Computed values

- an O vacancy near the interface of Al2O3 on Ga-terminated GaAs(001), 1.3 Å into the amorphous Al2O3 from interface 2, the lower cation-terminated (001) face of GaAs against Al2O3, at a site bonded to 2 Al + 1 Ga: r2SCAN (remark: one site in one model; shallow levels aren't counted; a lower structure may be missing) equilibrium charge state with EF = E_VBM of GaAs 2 e, q(EF = E_CBM), GaAs 0.00 e
- V_O defect in the interface region of HfO2 on GaAs(110), 0.0 Å into the GaAs from interface 1, the upper (110) face of GaAs against HfO2, site bonded to 1 Ga + 1 Hf: HSE06 (remark: one site in one model; shallow levels aren't counted) equilibrium charge state with EF = E_VBM of GaAs 0.00 e, q(EF = E_CBM), GaAs -2 e